Within LAK ΔSCF on r2SCAN geometries, a Ga atom (with a share of the trapped electrons; neighbours O at 1.81 and 1.94 Å; H at 1.82 Å; nearest metal In at 2.61 Å; 1.72 Å from the defect) at an O vacancy holding one H (charge -1; as H on metal; the missing O was bonded to 2 Ga and 1 Zn; nearest metals Ga at 1.7 Å, Ga at 1.8 Å, Zn at 3.1 Å, Zn at 3.3 Å and In at 3.4 Å) in reduced-density amorphous InGaZnO4 (ρ = 5.24 g cm⁻³) (remark: not checked against measurements; a learned potential made the glass; metals trap two of the electrons, and in HSE06 such forms are almost never as stable as charge +1; without the cell's charged background, about 0.2 eV higher per unit of positive charge) is found to have a core-level Ga 2p binding-energy shift (relative to its element's mean in the defect-free film) of -0.04 eV.

The metal atom (of those within 4 Å) whose 1s level changes most at interstitial H (charge +1) in Ga-Zn-O in the amorphous phase (Ga:Zn at. ratio 1:2) was studied in LAK ΔSCF on r2SCAN geometries (remark: not checked against measurements; a learned potential made the glass; without the cell's charged background, about 0.2 eV higher per unit of positive charge; most sites include a lasting rearrangement of the glass), where its core-level Ga 2p binding-energy shift (relative to its element's mean in the defect-free film, mean over 5 sites where that is Ga) equals 0.15 eV, its core-level Ga 2p binding-energy shift (relative to its element's mean in the defect-free film, lowest of 5 sites where that is Ga) equals -0.11 eV and its core-level Ga 2p binding-energy shift (relative to its element's mean in the defect-free film, highest of 5 sites where that is Ga) equals 0.47 eV.

The Ga_{Zn}–Na_{Zn} center in B4 zinc oxide (charge 0, atom: Ga with 4 O at 1.83 to 1.88 Å, part of the defect) was studied in PBEsol ΔSCF on r2SCAN geometries (remark: such values missed their lab check, which had only other elements), where its core-level Ga 2p binding-energy shift (relative to Ga on Zn's site at charge +1) equals -0.49 eV.

A Ga atom (neighbours O at 1.89, 1.95, 1.96 and 2.00 Å; H at 1.69 Å; nearest metal In at 2.96 Å; 1.69 Å from the defect) at an O vacancy holding two H (charge 0; as two H on metals; the missing O was bonded to 2 In, 1 Ga and 1 Zn; nearest metals Zn at 1.9 Å, In at 2.2 Å, Ga at 2.3 Å, In at 2.6 Å and Zn at 3.1 Å) in amorphous phase of In-Ga-Zn-O with 2:1:2 cation stoichiometry was studied in LAK ΔSCF on r2SCAN geometries (remark: not checked against measurements; a learned potential made the glass; includes a lasting rearrangement of the glass), where its core-level Ga 2p binding-energy shift (relative to its element's mean in the defect-free film) equals 0.17 eV.